Simulation summary

Task: estimate the r2SCAN+rVV10 result for monoclinic Tl3NaCs2Br6 (space group C2/m).
Answer: normalized first moment of the occupied Br 4p projected density of states about the VBM -1.27 eV

Q: What does r2SCAN+rVV10 give for triclinic GaKSe3 (space group P1)?
A: The normalized first moment of the occupied Se 4p projected density of states about the VBM is -2.29 eV.

Q: What does DFT (r2SCAN) give for monoclinic Cu4La4K2S9 (space group C2/m)?
A: The normalized first moment of the occupied Cu 3d projected density of states about the VBM is -1.79 eV, the per-atom electron population of the occupied S(3p) states is 4.9 and the normalized first moment of the occupied S 3p projected density of states about the VBM is -2.84 eV.

Q: What does r2SCAN+rVV10 give for monoclinic PuHCl5 (space group C2/c)?
A: The normalized first moment of the occupied Cl 3p projected density of states about the VBM is -1.99 eV.

Task: estimate the r2SCAN+rVV10 result for tetragonal SnCaK2Se4 (space group I-42m).
Answer: normalized first moment of the occupied Se 4p projected density of states about the VBM -1.28 eV

Q: What does r2SCAN+rVV10 give for RbDyZnTe3 (space group Cmcm)?
A: The normalized first moment of the occupied Te 5s projected density of states about the VBM is -10.59 eV, the per-atom electron population of the occupied Te(5p) states is 4.9 and the normalized first moment of the occupied Te 5p projected density of states about the VBM is -1.97 eV.

Q: What does DFT (r2SCAN) give for monoclinic HfCoRbS3 (space group P2_1/m)?
A: The normalized first moment of the occupied S 3p projected density of states about the VBM is -3.77 eV.

Task: estimate the r2SCAN+rVV10 result for ZrSiTe4 (space group Cmc21).
Answer: normalized first moment of the occupied Te 5p projected density of states about the VBM -2.90 eV